compound  space group  system  method  remark  result
clean (100)-oriented MgO surface  -  C atom (bonded to H and 2 C) of intact adsorbed acetylacetone (enol), θ = 0.71 nm⁻²  PBEsol ΔSCF on r2SCAN+rVV10 geometries  not checked against measurements; at best metastable, as a reacted form is lower; less sure, as electrons probably drifted into a level that the hole pulls down  C 1s BE shift (ref. C bound to H and 2 C in Hacac vapor) -0.23 eV
clean (111) surface of platinum  -  C atom (in C8H10O2Ru; bonded to 3 C and Ru; one of 2 alike) of the adsorbed product of the step Ru(dmbd)(CO)3 → Ru(dmbd)(CO)2* + CO* (dmbd = 2,3-dimethylbutadiene), θ = 0.94 nm⁻²  PBEsol ΔSCF on r2SCAN+rVV10 geometries  not checked against measurements; the program warned about the relaxation's electronic state; the product may have lower forms; a charge-transfer final state, so the main line may lie higher  core-level C 1s binding-energy shift (relative to C bonded to 3 C and Ru in gaseous Ru(dmbd)(CO)3, after adding the adsorbate-free surface's work function) -0.65 eV
a-Al2O3 with OH coverage of 7.2 nm⁻²  -  C atom (bonded to 2 H and 2 C; C-C 1.48 to 1.52 Å) of intact adsorbed butanal, θ = 0.90 nm⁻²  HSE06 ΔSCF on r2SCAN+rVV10 geometries  not checked against measurements; one small patch, and a learned potential made the glass; the surface is metastable, as it has a lower form; less sure, as electrons probably drifted into a level that the hole pulls down  core-level C 1s binding-energy shift (relative to C bonded to 2 H and 2 C in gaseous butanal, 1.50 and 1.52 Å from its heavy neighbours) 0.24 eV
α-quartz SiO2(0001) with 9.7 geminal silanols per nm²  -  C atom (bonded to 3 H and Al; one of 2 alike) of intact adsorbed AlMe2(OiPr), coverage 0.70 per nm²  HSE06 ΔSCF on r2SCAN+rVV10 geometries  not checked against measurements  C 1s binding energy shift relative to C bonded to 3 H and Al in gas-phase AlMe2(OiPr) -0.98 eV
hydroxylated anatase TiO2(001) surface (4.7 terminal OH/nm²)  -  C atom (in C5H16NSi, which has no bond to the surface; bonded to 3 H and Si; C-Si 1.86 Å) of reacted SiMe3(NMe2) (turned into C5H16NSi (with H from the slab, with no bond to the surface)), θ = 0.78 nm⁻²  HSE06 ΔSCF on r2SCAN+rVV10 geometries  not checked against measurements; the real surface's full reconstruction is left out; other products may be lower  C 1s BE shift referenced to C attached to 3 H and one Si in TMSDMA vapor 1.46 eV
clean (0001) surface of cobalt  -  C atom (in C6H6N; bonded to H and 2 C, and to Co of the surface; one of 2 alike) of the adsorbed product of the step aniline → NHPh* + H* (aniline dissociates at a bond to H), θ = 1.19 nm⁻²  RPBE ΔSCF on r2SCAN+rVV10 geometries  not checked against measurements; the product may have lower forms  C 1s BE shift from C coordinated to H and 2 C in gaseous aniline (bonds to heavy atoms 1.39 and 1.40 Å), aligned to the vacuum level by adding the WF of the adsorbate-free surface -0.66 eV
β-Si3N4(0001) with 6.0 NH2 and 6.0 NH per nm²  -  C atom (in C13H17HfO; bonded to 3 H and C; one of 2 alike) of the adsorbed product of the step N-H* + Hf(MeCp)2Me(OMe) → N-Hf(MeCp)2(OMe)* + CH4, coverage 0.67 per nm²  r2SCAN ΔSCF on r2SCAN+rVV10 geometries  not checked against measurements; the product may have lower forms  core-level C 1s binding-energy shift (relative to C bonded to 3 H and C in gaseous Hf(MeCp)2Me(OMe)) -0.71 eV; initial-state part of the C 1s shift (relative to C bonded to 3 H and C in gaseous Hf(MeCp)2Me(OMe)) 0.02 eV; final-state (screening) part of the C 1s shift (relative to C bonded to 3 H and C in gaseous Hf(MeCp)2Me(OMe)) -0.73 eV
clean NiSi(010) slab (Miller indices referred to the Pnma cell with b shortest)  -  C atom (bonded to 3 H and C; 3.0 Å above the adsorbate-free surface's top heavy atom; one of 2 alike) of intact adsorbed AlEt3, θ = 0.89 nm⁻²  r2SCAN ΔSCF on r2SCAN+rVV10 geometries  not checked against measurements; the thin slab distorts; the surface is metastable, as it has a lower form; at best metastable, as a reacted form is lower  core-level C 1s binding-energy shift (relative to C bonded to 3 H and C in gaseous AlEt3, after adding the adsorbate-free surface's work function) -1.49 eV; initial-state part of the C 1s shift (relative to C bonded to 3 H and C in gaseous AlEt3, after adding the adsorbate-free surface's work function) 0.60 eV; final-state (screening) part of the C 1s shift (relative to C bonded to 3 H and C in gaseous AlEt3, after adding the adsorbate-free surface's work function) -2.09 eV
Ru(0001)-(2×2) with 0.25 ML of O in hcp sites  -  C atom (bonded to H and 2 C, and to Ru of the surface; one of 4 alike) of intact adsorbed benzaldehyde, θ = 0.99 nm⁻²  RPBE ΔSCF on r2SCAN+rVV10 geometries  not checked against measurements; a bond of the surface opens  core-level C 1s binding-energy shift (relative to C bonded to H and 2 C in gaseous benzaldehyde, 1.38 and 1.40 Å from its heavy neighbours, after adding the adsorbate-free surface's work function) -1.55 eV
Mo(110)-(2×1) with 0.5 ML of O in threefold hollow sites  -  C atom (bonded to 3 H and Al; one of 2 alike) of intact adsorbed AlMe3, θ = 0.89 nm⁻²  r2SCAN ΔSCF on r2SCAN+rVV10 geometries  not checked against measurements; at best metastable, as a reacted form is lower  ΔEB(C 1s) relative to C bound to 3 H and Al in gaseous Me3Al, after adding the work function Φ of the adsorbate-free surface -1.34 eV; initial-state part of the C 1s shift (relative to C bonded to 3 H and Al in gaseous AlMe3, after adding the adsorbate-free surface's work function) 0.20 eV; final-state (screening) part of the C 1s shift (relative to C bonded to 3 H and Al in gaseous AlMe3, after adding the adsorbate-free surface's work function) -1.54 eV
bare Si(100) slab with p(2×2) dimer buckling  -  C atom (in C6H7; bonded to 3 C, and to Si of the surface) of reacted Pt(MeCp)Me3 (split into C8H13Pt (on Si) and CH3 (on Si)), θ = 0.85 nm⁻²  HSE06 ΔSCF on r2SCAN+rVV10 geometries  not checked against measurements; other products may be lower  core-level C 1s binding-energy shift (relative to C bonded to 3 C and Pt in gaseous Pt(MeCp)Me3) -0.75 eV
bare amorphous InGaZnO4  -  C atom (bonded to 3 H and C; 0.5 Å above the adsorbate-free surface's top heavy atom; one of 3 alike) of intact adsorbed Si(OEt)4, coverage 0.86 per nm²  PBEsol ΔSCF on r2SCAN+rVV10 geometries  not checked against measurements; one small patch, and a learned potential made the glass; at best metastable, as a reacted form is lower  core-level C 1s binding-energy shift (relative to C bonded to 3 H and C in gaseous Si(OEt)4) -0.35 eV
a-HfO2 with OH coverage of 6.7 nm⁻²  -  C atom (bonded to 3 H and Si; one of 3 alike) of intact adsorbed trimethyl(pyrrolidino)silane, θ = 0.84 nm⁻²  HSE06 ΔSCF on r2SCAN+rVV10 geometries  not checked against measurements; one small patch, and a learned potential made the glass  core-level C 1s binding-energy shift (relative to C bonded to 3 H and Si in gaseous SiMe3(NC4H8)) -0.53 eV
hydroxylated m-ZrO2(-111) at a bridging OH coverage of 4.5 nm⁻²  -  C atom (in C9H24N3Zr; bonded to 3 H and N; one of 3 alike) of the adsorbed product of the step O-H* + Zr(NEtMe)4 → O-Zr(NEtMe)3* + HNEtMe, θ = 0.75 nm⁻²  PBEsol ΔSCF on r2SCAN+rVV10 geometries  not checked against measurements; the product may have lower forms  C 1s binding energy shift relative to C bonded to 3 H and N in gas-phase TEMAZ -0.80 eV
bare Ir(111)  -  C atom (in CO; bonded to O, and to Ir of the surface; one of 2 alike) of reacted Cr(CO)6 (split into C4CrO4 (on Ir) and 2 × CO (on Ir)), coverage 0.98 per nm²  r2SCAN ΔSCF on r2SCAN+rVV10 geometries  not checked against measurements; other products may be lower  carbon 1s binding energy plus the work function of the adsorbate-free surface, relative to the 1s binding energy of carbon bonded to oxygen and chromium in Cr(CO)6 vapor -1.86 eV; initial-state part of the C 1s shift (relative to C bonded to O and Cr in gaseous Cr(CO)6, after adding the adsorbate-free surface's work function) 0.57 eV; final-state (screening) part of the C 1s shift (relative to C bonded to O and Cr in gaseous Cr(CO)6, after adding the adsorbate-free surface's work function) -2.43 eV
clean (110)-oriented NiAl surface  -  C atom (bonded to 2 O and C, and to Ni of the surface) of intact adsorbed CF3COOH, θ = 1.08 nm⁻²  PBEsol ΔSCF on r2SCAN+rVV10 geometries  not checked against measurements  work-function-corrected C 1s BE shift (adsorbate-free surface Φ added) relative to C bonded to 2 O and C in gas-phase CF3COOH -4.66 eV
bare TiN(100)  -  C atom (bonded to 3 H and C; one of 2 alike) of intact adsorbed 3-hexyne, coverage 0.86 per nm²  RPBE ΔSCF on r2SCAN+rVV10 geometries  not checked against measurements; a bond of the surface opens; the hole is probably overscreened in this small cell  core-level C 1s binding-energy shift (relative to C bonded to 3 H and C in gaseous hexyne, after adding the adsorbate-free surface's work function) -2.25 eV
cubic diamond (carbon)  -  aluminum-vacancy complex (Al(C)–V(C)), charge -3, atom: C with 3 C at 1.51 to 1.52 Å and 1 Al at 2.00 Å, 2.0 Å from the defect  PBEsol ΔSCF on r2SCAN geometries  such values missed their lab check  C 1s core-level shift relative to the perfect crystal -4.74 eV
4H-carborundum  P63mc, hexagonal  boron–carbon defect pair (B(Si)–C(i)), 4H polytype, charge -1, on the Si site with 4 C at 1.88 to 1.89 Å, atom: C with 1 B at 1.57 Å and 3 Si at 1.83 to 1.93 Å, 1.6 Å from the defect  HSE06 ΔSCF on r2SCAN geometries  such values missed their lab check  C 1s binding energy shift with respect to the corresponding site in the pristine bulk -0.78 eV; ΔEB(C 1s) relative to the perfect-crystal C site average -0.75 eV
clean (111) surface of copper  -  C atom (bonded to 2 C and S) of intact adsorbed PhSH, θ = 1.14 nm⁻²  RPBE ΔSCF on r2SCAN+rVV10 geometries  not checked against measurements  core-level C 1s binding-energy shift (relative to C bonded to 2 C and S in gaseous PhSH, after adding the adsorbate-free surface's work function) -1.25 eV
adsorbate-free CoSi2(111) cut to expose an intact Si-Co-Si sandwich layer  -  C atom (bonded to 3 C and Pt) of intact adsorbed Pt(MeCp)Me3, θ = 0.91 nm⁻²  PBEsol ΔSCF on r2SCAN+rVV10 geometries  not checked against measurements  core-level C 1s binding-energy shift (relative to C bonded to 3 C and Pt in gaseous Pt(MeCp)Me3, after adding the adsorbate-free surface's work function) -0.29 eV
atomistic model 4 of SiO2 on the basal planes of 4H-SiC  -  C atom (bonded to 1 C at 1.53 Å and 3 Si at 1.98 to 1.99 Å; 1.6 Å from the defect's centre; 3.2 Å into the 4H-SiC from the interface at the C face (000-1) of 4H-SiC) at a Si vacancy (charge +2; 3.9 Å into the 4H-SiC from the interface at the C face (000-1) of 4H-SiC) in a stack  PBEsol ΔSCF on HSE06 geometries  atoms' shifts narrowly missed their lab check; one small model of the interface; atoms move off their sites  C 1s binding energy minus its average over interior sites of the 4H-SiC without the defect 1.81 eV; C 1s core-level shift in the initial-state approximation, relative to the average for atoms inside the 4H-SiC in the absence of the defect 2.00 eV; screening contribution to the C 1s binding-energy shift, referenced to the average peak position inside the 4H-SiC without the defect -0.19 eV
clean C54-TiSi2(001) slab  -  C atom (bonded to 3 H and Pt, and to Ti of the surface) of intact adsorbed Pt(MeCp)Me3, θ = 0.64 nm⁻²  RPBE ΔSCF on r2SCAN+rVV10 geometries  not checked against measurements; the thin slab distorts; the surface is metastable, as it has a lower form; partly dissociated, with a bond stretched by over 18%; at best metastable, as a reacted form is lower  ΔBE(C 1s) vs. C bonded to 3 H and Pt in MeCpPtMe3(g), after adding the work function Φ of the adsorbate-free surface -1.17 eV